TlAlSe3 in Cc, monoclinic; HSE06; calculated band gap: 1.4 eV
Si5As2 in Cmcm, orthorhombic; r²SCAN; calculated band gap: 0.6 eV
Ba5O4 in Immm, orthorhombic; r²SCAN+rVV10; calculated band gap: 0.0 eV
ScMgAl2 in I4/mmm; r²SCAN+rVV10; calculated band gap: 0.0 eV